Ba$_{2}$InO$_{3}$I (#129) | r2SCAN | net moment: 0.00 μB/atom
Sc$_{6}$GaSi$_{2}$ (#71) | r2SCAN (remark: the magnetic order is undecided) | net moment: 0.00 μB/atom
Ag$_{2}$PS$_{3}$ (#14) | r²SCAN+rVV10 | net moment: 0.00 μB/atom
Sr$_{2}$NiGa (#160) | r²SCAN+rVV10 | net moment: 0.00 μB/atom
Sc$_{4}$SeS$_{2}$ (#63) | r²SCAN+rVV10 | net moment: 0.00 μB/atom
TlIn$_{3}$Al$_{8}$P$_{12}$ (#1) | r2SCAN | net moment: 0.00 μB/atom
BiSbS$_{3}$ (#62) | r²SCAN+D4 | net moment: 0.00 μB/atom
fergusonite LuNbO$_{4}$ (#15) | HSE06 | net moment: 0.00 μB/atom
Sc3Ni4Si4 (Immm) | r2SCAN | net moment: 0.00 μB/atom
BaIr (R-3m) | r2SCAN | net moment: 0.41 μB/atom
Ti$_{6}$ZnSb (#187) | PBEsol | net moment: 0.00 μB/atom
Ba2PtCu (Amm2) | r²SCAN+rVV10 | net moment: 0.00 μB/atom